We ran PET-MAD-S 1.6 (machine-learned potential) on Sc₃Au₃ZnSn₂ [No. 38] (remark: doubtful: the cell and its end members may not have kept one structure) and found that its enthalpy of mixing ΔH_mix from the P6̄2m end members ScAuSn and ScAuZn is -25.34 meV/atom.